DFT results

gas-phase abstraction Ta((CH3)3CN)(N(CH3)2)3 + H → Ta((CH3)3CN)(CH3NCH2)(N(CH3)2)2 + H2; ωB97X-D3(BJ); C–H interatomic distance for the bond that reacts in the first reactant: 1.10 Å; Mayer's bond order for the reacting carbon-hydrogen bond in the first-listed reactant: 0.95; Hirshfeld atomic charge on tantalum in reactant 1: 0.67 e; first-reactant Hirshfeld net charge on the reacting C: -0.07 e
CH₃CH* → CH₃* + CH* on the Si-terminated (101̄1) surface of hexagonal MoSi₂; rev-vdW-DF2 (remark: not checked against measurements); reaction energy for separately adsorbed reactants and products: -0.02 eV
amorphous Al₂O₃ network, reaction Al-O + HCl → Al-Cl + H-O of one molecule with one Al-O bond, attack at the Al of one AlO5 unit, 1.77 Å bond taken as typical, leaving O shared by 3 Al at 130° and 134° to this bond; PBE0-D3(BJ) on r²SCAN+rVV10 geometries (remark: a learned potential made the glass); calculated Γ-point band gap of the cell before the molecule is introduced: 6.45 eV
the gas-phase reaction SiHCl3 + NH3 → SiHCl2(NH2) + HCl; transition-state theory on ωB97M(2)//PBE0-D3(BJ) (remark: not checked against measurements; the barrier from the reactants' complex may be much higher); log10 of the pseudo-first-order rate constant in s⁻¹ at 100 Pa of co-reactant and 200 °C: -3.8; log10 of the pseudo-first-order rate constant in s⁻¹ at 100 Pa of co-reactant and 300 °C: -2.7; log10 of the pseudo-first-order rate constant in s⁻¹ at 100 Pa of co-reactant and 400 °C: -1.9